Q: What does r2SCAN on HSE06 geometries give for a defect pair of a vanadium atom occupying a Si lattice site and F at an interstitial site in 4H-SiC (4H polytype, charge +1, spin 1/2, on the quasi-cubic site of Si, about C1 symmetry, nucleus: F with 1 C at 1.44 Å and 1 V at 1.85 Å, part of the defect, 1.85 Å from the atom with the most spin)?
A: The N↑ − N↓ in the atom's Voronoi cell is 0.018 electrons.

Q: What does PBEsol on HSE06 geometries give for a defect pair of a Ta atom occupying a Hf lattice site and an Y atom occupying a Hf lattice site in monoclinic HfO2 (space group P2_1/c, No. 14) (charge +1, spin 1/2, about C1 symmetry, nucleus: Hf with 7 O at 2.03 to 2.29 Å, 2.14 Å from the atom with the most spin)?
A: The N↑ − N↓ in the atom's Voronoi cell is -0.010 electrons.